According to r²SCAN, Mn4NiRh2Pd [P4/mmm] has an energy above the lowest-energy combination of other phases of 19 meV per atom and a D(EF) of 0.36 per eV per atom.